Simulation summary

Q: What does r2SCAN+rVV10 give for non-crystalline 73.4ZrO₂-15.8La₂O₃-10.8Nb₂O₅ (mol%) (remark: a learned potential made the glass)?
A: The mass density is 5.677 g/cc, the tensile modulus is 111 GPa, the ⟨CN_cation⟩ is 6.68, the mean bond distance is 2.220 angstrom and the formation energy per atom (E_form) is -3.57 eV per atom.

Q: What does r2SCAN+rVV10 give for non-crystalline Al₀.₅₉Si₀.₄₁O₀.₇₄₉N₀.₆₃₈ (remark: a learned potential made the glass)?
A: The mass density is 3.017 g/cc, the tensile modulus is 182 GPa, the ⟨CN_cation⟩ is 4.22, the mean bond distance is 1.797 angstrom and the formation energy per atom (E_form) is -2.17 eV per atom.

Q: What does r2SCAN+rVV10 give for non-crystalline 75ZrO₂-25Y₂O₃ (mol%) (remark: a learned potential made the glass)?
A: The mass density is 5.392 g/cc, the tensile modulus is 128 GPa, the ⟨CN_cation⟩ is 6.50, the mean bond distance is 2.203 angstrom and the formation energy per atom (E_form) is -3.75 eV per atom.

Q: What does r2SCAN+rVV10 give for non-crystalline Sb₃₃Ge₁₄Se₅₃ (remark: a learned potential made the glass)?
A: The mass density is 5.056 g/cc, the tensile modulus is 20.0 GPa, the average CN is 2.68, the mean bond distance is 2.593 angstrom and the formation energy per atom (E_form) is -0.138 eV per atom.